First-principles data

Formula & Case & Functional & Remark & Activation barrier (from the adsorbed state) [eV] & Transition-state energy (relative to the separated reactants) [eV] & Reverse barrier [eV] \\
\hline
α-cristobalite SiO2(101) with 4.9 single silanols per nm² & etch step (*O)2SiF2 + COF2(g) → (*O)SiF3 + *OCOF (COF2 breaking the Si-O back bond; once the site has reacted with 1 HF), 1.63 nm² cell & r2SCAN+rVV10 & this method missed its lab check on barriers & 1.95 & 1.49 & 1.78 \\